Calculated properties

Within GGA-PBEsol, the (100) surface plane of monoclinic HfTiGeSi$_3$ (C2) (thickness t = 8.6 Å) is found to have a density of states within about 0.2 eV of the Fermi level of 0.473 states/eV per atom.

Within r2SCAN meta-GGA, hexagonal ReFe$_3$ (P6$_3$/mmc) is found to have a density of states within about 0.2 eV of the Fermi level of 0.867 states/eV per atom.

The (001) surface plane of monoclinic Hf$_3$Zr$_2$ (C2/m) (thickness t = 7.2 Å) was studied in GGA-PBE, where its density of states within about 0.2 eV of the Fermi level equals 1.445 states/eV per atom.

orthorhombic AuCuSn$_8$ (C222) was studied in GGA-PBE (remark: doubtful), where its density of states within about 0.2 eV of the Fermi level equals 0.484 states/eV per atom.

The (001) surface of CdO (Fm-3m) (7.1 Å film) was studied in GGA-PBE, where its density of states within about 0.2 eV of the Fermi level equals 0.061 states/eV per atom.

The (11$\bar{2}$0) surface plane of trigonal HfZrTiN$_3$ (P3m1) (thickness t = 6.3 Å) was studied in optB88-vdW, where its density of states within about 0.2 eV of the Fermi level equals 0.512 states/eV per atom.

The (11$\bar{2}$0) surface plane of rhombohedral TaVC$_2$ (R$\bar{3}$m) (thickness t = 9.2 Å) was studied in GGA-PBE, where its density of states within about 0.2 eV of the Fermi level equals 0.472 states/eV per atom.

hexagonal HfTi$_3$ (P6$_3$/mmc) was studied in GGA-PBEsol, where its density of states within about 0.2 eV of the Fermi level equals 1.147 states/eV per atom.